DFT results

With transition-state theory on rev-vdW-DF2//r2SCAN+rVV10, we obtain for the reaction O-H* + HfCp2Cl2 → O-Hf(C5H5)2Cl* + HCl (HfCp2Cl2 = dichlorobis(cyclopentadienyl)hafnium) at a full inhibitor layer of bis(dimethylamino)dimethylsilane (bound by SiMe2(NMe2)2 + H* → SiC4H12N* + C2H7N; 2.1 per nm²), less one molecule per cell, on a-SiO2 with an OH site density of 4.1 sites/nm² (10 Pa gas pressure, 1.45 nm² cell) (remark: not checked against measurements; one patch of a glass that a learned potential made; the reference layer relaxed to a lower form; the slab has a lower form; with estimated vibrations) a log10 of the net rate per site in s⁻¹, ignoring competing reactions (150 °C) of -8.0, a log10 of the net rate per site in s⁻¹, ignoring competing reactions (250 °C) of -6.9 and a log10 of the net rate per site in s⁻¹, ignoring competing reactions (350 °C) of -6.1. Calculations on the reaction SiH2(NEt2)2 → SiH(NEt2)2* + H* (SiH2(NEt2)2 = bis(diethylamino)silane) at a full inhibitor layer of aniline (bound by aniline → C6H6N* + ½ H2; 1.9 per nm²), less one molecule per cell, on bare Ru(0001) (1.57 nm² cell, gas at 10 Pa) with transition-state theory on optB88-vdW//r2SCAN+rVV10 (remark: not checked against measurements; from a constrained structure, not a true saddle; with estimated vibrations) yield a log10 of the net rate per site in s⁻¹, ignoring competing reactions (150 °C) of 4.3, a log10 of the net rate per site in s⁻¹, ignoring competing reactions (250 °C) of 4.2 and a log10 of the net rate per site in s⁻¹, ignoring competing reactions (350 °C) of 4.2. With transition-state theory on HSE06-D3(BJ)//r2SCAN+rVV10, we obtain for the reaction Mo(CO)6 → Mo(CO)5* + CO at a full inhibitor layer of acetylacetone (enol) (bound by Hacac + NH2* → C5H7O2* + NH3; 3.4 per nm²), less one molecule per cell, on NH2/NH-terminated amorphous Si3N4 (4.3 NH2/nm², 4.3 NH/nm²) (10 Pa gas pressure, 1.16 nm² cell) (remark: not checked against measurements; from a constrained structure, not a true saddle; its edge-sharing tetrahedra may be unusually reactive; one patch of a glass that a learned potential made; the slab has a lower form; with estimated vibrations) a log10 of the net rate per site in s⁻¹, ignoring competing reactions (150 °C) of -18.7, a log10 of the net rate per site in s⁻¹, ignoring competing reactions (250 °C) of -15.2 and a log10 of the net rate per site in s⁻¹, ignoring competing reactions (350 °C) of -12.8. With transition-state theory on optB88-vdW//r2SCAN+rVV10, we obtain for the reaction O-H* + MoCl5 → O-MoCl4* + HCl at a full inhibitor layer of hexafluoroacetylacetone (enol) (bound by Hhfac + OH* → C5HO2F6* + H2O; 2.7 per nm²), less one molecule per cell, on a-Al2O3 with an OH site density of 7.2 sites/nm² (10 Pa gas pressure, 1.11 nm² cell) (remark: not checked against measurements; one patch of a glass that a learned potential made; the slab has a lower form; with estimated vibrations) a log10 of the net rate per site in s⁻¹, ignoring competing reactions (250 °C) of 0.8, a log10 of the net rate per site in s⁻¹, ignoring competing reactions (400 °C) of 0.2 and a log10 of the net rate per site in s⁻¹, ignoring competing reactions (550 °C) of -0.2.